First-principles data

CH3-saturated Si(111), one CH3 per top Si, one impact of a neutral 50 eV Ar atom, 0° incidence, line of flight 1.03 Å from a H atom sitting 2.3 Å above the top and 1.30 Å from another H atom sitting 2.3 Å above the top, T_slab = 0 K, depths below the topmost host atom (negative above); r²SCAN molecular dynamics (remark: the slab is thin for this impact; one trajectory, not a mean); instantaneous penetration depth of the projectile at 27.5 fs: -1.23 Å; instantaneous penetration depth of the projectile at 32.2 fs: -0.63 Å; instantaneous penetration depth of the projectile at 54.1 fs: 1.87 Å; instantaneous penetration depth of the projectile at 62.1 fs: 2.64 Å; instantaneous penetration depth of the projectile at 88.6 fs: 3.27 Å; instantaneous penetration depth of the projectile at 187.4 fs: 4.77 Å
aminated monoclinic HfO2(001), with 3.8 bridging NH2 and 3.8 bridging OH per nm², after adding 3.8 HF per nm², one impact of a neutral 50 eV Ar atom, θ = 0° from the surface normal, impact parameter b = 0.12 Å (F, height 0.3 Å) and 1.94 Å (Hf, depth 0.8 Å), T_slab = 0 K, depth = 0 at the topmost host atom, negative above; r²SCAN molecular dynamics (remark: one trajectory, not a mean); instantaneous penetration depth of the projectile at 0.8 fs: -3.82 Å; instantaneous penetration depth of the projectile at 5 fs: -3.17 Å; instantaneous penetration depth of the projectile at 9.2 fs: -2.52 Å; instantaneous penetration depth of the projectile at 13.4 fs: -1.89 Å; instantaneous penetration depth of the projectile at 17.8 fs: -1.32 Å; instantaneous penetration depth of the projectile at 18.8 fs: -1.22 Å